Calculated properties

Q: What does r2SCAN+rVV10 give for the etch step (*N)2GeF2 + HF(g) → (*N)GeF3···*NH (HF adding across the Ge-N back bond; once the site has reacted with 1 HF; Ge in place of the reacting Si atom; the site also has a dative bond to *NH2) on β-Si3N4(0001) with 6.0 NH2 and 6.0 NH per nm² (1.50 nm² cell)?
A: The Bader charge of the reacting Ge at the TS is 2.45 e, the Bader charge of the reacting N at the TS is -2.05 e, the Bader charge of the reacting F at the TS is -0.78 e and the Bader charge of the reacting H at the TS is 0.57 e.